Computed values

1. BiAu2BaSb (P21/m): r2SCAN+rVV10 magnitude of CQ(Bi) 144 MHz, highest nuclear quadrupole resonance frequency of bismuth 23.7 MHz, Vzz(Sb) -23.3 ×10²¹ V/m², Sb-site field-gradient asymmetry parameter 0.37, magnitude of CQ(Sb) 305 MHz, highest nuclear quadrupole resonance frequency of antimony 89.3 MHz
2. Ti3Zr2Hf2 (C2/m): r²SCAN magnitude of CQ(Zr) 18.5 MHz, highest nuclear quadrupole resonance frequency of zirconium 5.29 MHz